Crystal; Symmetry; Case; Functional; Highest long-lived on-site d-electron moment in the paramagnetic (PM) phase [μB]; max. d-shell μ_inst [μB]
monoclinic H2MnP2O7; C2/c; gold on the manganese site, 1 in 4; PBEsol+DMFT; 4.855; 4.869